Computed values

When orthorhombic Hf$_{2}$TiCoV$_{4}$Ge$_{4}$ (space group Amm2) is calculated with HSE (remark: doubtful: the cell and its end members may not have kept one structure), the energy of mixing from HfTiV2Ge2 and HfCoV2Ge2 in the I4mm structure is 26.44 meV/atom.